DFT results

a mean-field microkinetic model on r2SCAN+rVV10//rev-vdW-DF2 (worse than guessing on published processes) predicts that thermal ALD of Ru on Ru(0001) from Ru(tmm)(CO)3, then HCOOH (doses: 10 Pa for 2 s then 100 Pa for 10 s, with 5 s purges, tmm: trimethylenemethane) (remark: this model missed its lab check; the model has no sink for the precursor's carbon, so any that stays limits growth; self-limited growth, with solid C favoured) has a net Ru growth per cycle at 300 °C of 0.39 atoms/nm² and a net Ru growth per cycle at 400 °C of 4.1 atoms/nm².